DFT results

| crystal | space group | theory | N(EF) [per eV per atom] |
|---|---|---|---|
| Sr2Rh3CuSn4 | No. 115 | r²SCAN | 0.54 |
| Mg2AgGa2Al2 | No. 12 | r²SCAN | 0.30 |
| AgAu5 | No. 189 | r²SCAN | 0.27 |
| PdCuIn4 | No. 97 | r²SCAN | 0.38 |
| Y2CoSn4 | No. 38 | r²SCAN | 0.55 |
| Sc4CoSn | C2/c | r²SCAN | 0.62 |
| ordered VW0.5Mo0.5 | No. 123 | r²SCAN | 0.70 |
| Sc3Ni6In2 | No. 229 | r²SCAN | 0.59 |
| CaRu2Al10 | No. 63 | r²SCAN | 0.31 |
| YNi2Ge3 | No. 139 | r²SCAN | 0.48 |
| Y2MgAg5 | No. 139 | r²SCAN | 0.45 |
| ZrRh4Zn2Si | No. 123 | r²SCAN | 0.19 |
| Cu2AlSeS2 | No. 9 | r²SCAN | 0.54 |
| Sc2Pt4AlSi | No. 38 | r²SCAN | 0.27 |
| Mg2Pd8Sb | No. 71 | r²SCAN | 0.32 |
| Sc3PTe2 | C2/c | r²SCAN | 0.60 |
| La3SbPO | No. 11 | r2SCAN+rVV10 | 0.42 |
| TiNb3V | No. 11 | r²SCAN | 1.10 |
| VW2Cr | No. 123 | r²SCAN | 0.45 |
| MgCu5Zn2 | No. 123 | r²SCAN | 0.27 |
| MgRh6GeAs3 | No. 187 | r²SCAN | 0.45 |
| MgHf2Pt3 | No. 74 | r²SCAN | 0.53 |
| TiAgIn | No. 63 | r²SCAN | 0.35 |
| MgPd6Cu5 | Cmmm | r²SCAN | 0.24 |
| Ag4Au4Sb | No. 139 | r²SCAN | 0.29 |
| Sc5Pt9Si7 | No. 174 | r²SCAN | 0.16 |
| ScHf2Rh5 | Pbam | r²SCAN | 0.63 |
| K4IrH6 | No. 229 | r²SCAN | 0.21 |
| Zr3Ru3SiP2 | No. 189 | r²SCAN | 0.47 |
| La3Ir5Al6 | No. 59 | r²SCAN | 0.49 |
| Sc2PdGe3 | No. 8 | r²SCAN | 0.54 |
| SrCuAu11 | C2/m | r²SCAN | 0.24 |